DFT results

1. As3 Hf1 La2 Rh4 [P4̄m2]: r2SCAN mean imaginary part of the interband dielectric function from 800 to 2500 nm 23
2. Fe1 Ga1 Rh4 Zn2 [P4/mmm]: r2SCAN mean imaginary part of the interband dielectric function from 800 to 2500 nm 23
3. Fe1 Ga1 Mn1 [I4mm]: r2SCAN mean imaginary part of the interband dielectric function from 800 to 2500 nm 20
4. Chevrel-phase SmMo₆S₈: r2SCAN mean imaginary part of the interband dielectric function from 800 to 2500 nm 3.1
5. La1 Ni1 P1 [I4₁md]: r2SCAN mean imaginary part of the interband dielectric function from 800 to 2500 nm 21
6. Sc2 Sn3 Zn6 [P6̄2m]: r2SCAN mean imaginary part of the interband dielectric function from 800 to 2500 nm 36
7. YRuB4 [Pbam]: r2SCAN mean imaginary part of the interband dielectric function from 800 to 2500 nm 20
8. Pt3 Sc2 Sn1 [P3̄m1]: r2SCAN mean imaginary part of the interband dielectric function from 800 to 2500 nm 50